Computed values

r2SCAN gives tetragonal Te4Ti(110) in P4/mcc (9.1-Å-thick slab) a surface energy of 0.09 J/m².
PBEsol predicts that monoclinic NiPdSn4(010) in P2_1/c (10.4-Å-thick slab) (remark: doubtful: the cells may differ in a second way, such as a distortion that only some of them made, so their differences needn't come from the stated change) has a surface energy of 0.78 J/m².
r2SCAN gives the (101) surface of Zr4NiAg in P4/mcc (4.1 Å film) a surface energy of 1.69 J/m².
r2SCAN+rVV10 predicts that tetragonal AlCu2Ni(100) in I-4m2 (5.4-Å-thick slab) has a surface energy of 2.19 J/m².
r2SCAN predicts that the (10-11) surface of V2WMo2 in R-3m (7.2 Å film) has a surface energy of 3.44 J/m².
PBEsol gives the (111) surface of vacancy-ordered double perovskite Cs2TeCl6 in Fm-3m (6.0 Å film) a surface energy of 0.06 J/m².
LDA predicts that monoclinic Bi3O6Sc(010) in P2_1/c (9.2-Å-thick slab) (remark: doubtful: it includes the strain energy of another functional's geometry) has a surface energy of 0.65 J/m².
r2SCAN gives the (100) surface of Sc2ZrIn in I-4m2 (6.5 Å film) a surface energy of 1.40 J/m².
r2SCAN gives tetragonal Au2InMg3(101) in P4/mmm (9.4-Å-thick slab) a surface energy of 0.96 J/m².
PBEsol+D3 gives tetragonal ordered Mg0.4Hg0.2Zn0.4Se(100) in I-4m2 (6.2-Å-thick slab) (remark: doubtful: it includes the strain energy of another functional's geometry) a surface energy of 0.67 J/m².
PET-OMAD-S (machine-learned potential) gives hexagonal Al2CuPtTi2(11-20) in P-6m2 (8.7-Å-thick slab) a surface energy of 1.85 J/m².
r2SCAN+D3(BJ)-ATM predicts that trigonal Ba3In4Sr2(10-11) in P-3m1 (18.4-Å-thick slab) has a surface energy of 0.64 J/m².
r2SCAN predicts that tetragonal Br2K4O(100) in I4/mmm (10.2-Å-thick slab) has a surface energy of 0.21 J/m².
r2SCAN gives the (0001) surface of CmCl3 in P63/m (4.1 Å film) a surface energy of 0.11 J/m².
SevenNet-0 (machine-learned potential) gives monoclinic CaClFeO2(100) in C2/m (4.7-Å-thick slab) (remark: not the ground state) a surface energy of 0.67 J/m².
MACE-MPA-0 (machine-learned potential) gives the (110) surface of SrMg3La2 in P4/mmm (11.3 Å film) a surface energy of 0.58 J/m².